Computed values

Fd-3m ZnGa2O4(110) on F-43m BAs(110) by r²SCAN+rVV10 with HSE06 band edges → valence band lineup (ZnGa2O4 measured from BAs) -3.39 eV, conduction band lineup (ZnGa2O4 measured from BAs) -0.73 eV